formula  symmetry  theory  Br NQCC (absolute value) [MHz]  highest zero-field quadrupole resonance frequency of the Br nuclei [MHz]
PtLi₂Br₆  #162  r2SCAN+rVV10  410  205